Calculated properties

Within DFT-PBEsol, Zr incorporated on the Nb sublattice (Zr$_{Nb}$) in orthorhombic NbPd$_2$ [No. 71] (1 out of 9) is found to have a density of states within about 0.4 eV of the Fermi level of 0.633 states/eV per atom. orthorhombic Sr$_2$Cu$_3$ZnSn$_4$ [No. 21] was studied in DFT-r2SCAN, where its density of states within about 0.4 eV of the Fermi level equals 0.332 states/eV per atom. tetragonal Ca$_2$Pd$_9$Bi [No. 123] was studied in HISS, where its density of states within about 0.4 eV of the Fermi level equals 0.279 states/eV per atom. A neutral Ir vacancy in CuIrCl6 [C2/m] (32-atom cell) was studied in r²SCAN+D3(BJ), where its density of states within about 0.4 eV of the Fermi level equals 0.587 states/eV per atom, its spin polarisation near the Fermi level equals -59.28 %, its net spin moment of the cell equals 6.991 μB and its largest spin moment on one atom equals 0.667 μB. Within DFT-PBEsol, monoclinic Ca$_5$NbO$_6$ [No. 12] is found to have a density of states within about 0.4 eV of the Fermi level of 0.473 states/eV per atom. Au substituting for Co in Nb2Fe3Co [R-3m] (1 in 4) was studied in DFT-HSE06, where its density of states within about 0.4 eV of the Fermi level equals 0.537 states/eV per atom, its spin polarisation near the Fermi level equals 39.03 %, its net spin moment of the cell equals 43.9 μB and its largest spin moment on one atom equals 3.203 μB. Within DFT-HSE06, Sn incorporated on the Ge sublattice (Sn$_{Ge}$) in tetragonal MgYGe [No. 139] (1 out of 10) is found to have a density of states within about 0.4 eV of the Fermi level of 0.272 states/eV per atom. Se incorporated on the S sublattice (Se$_{S}$) (site 1 of 4) in hexagonal ZrTaMo$_2$S$_8$ [No. 187] (1 out of 32) was studied in HSE06+D3(BJ), where its density of states within about 0.4 eV of the Fermi level equals 0.181 states/eV per atom.